Calculated properties

According to optB88-vdW, the (001) surface of GaNbO4 in C2/m (6.3 Å film) has an ionization energy of 7.22 eV.
According to PBEsol, tetragonal Sr2ScVO6(100) in I4/m, #87 (5.5 Å film) has an ionization energy of 5.66 eV.
At the HSE06@PBE level, cubic carbon(110) in Fd-3m, #227 (7.5 Å film, hydrogen-capped) shows an ionization energy of 3.76 eV.
According to r²SCAN+D3(BJ), orthorhombic GaAl2NAs2(100) in Imm2, #44 (3.8 Å film) has an ionization energy of 5.92 eV.
According to RPBE, monoclinic carborundum(010) in Cm, #8 (4.3 Å film) has an ionization energy of 4.63 eV. In experiments on SiC (cubic, F-43m), the ionisation energy is 7 eV (photoemission threshold).
At the r²SCAN+D3(BJ) level, a free-standing 2D crystal of monoclinic HfZrS2Se2 in Cm, #8 (1 layer) (remark: doubtful) shows an ionization energy of 6.20 eV.
According to PBEsol, monoclinic SnGe2O6(001) in C2/c, #15 (8.0 Å film) has an ionization energy of 7.06 eV.
At the r2SCAN level, the (100) surface of LaLuO3 in P21/m (11.9 Å film) shows an ionization energy of 5.44 eV.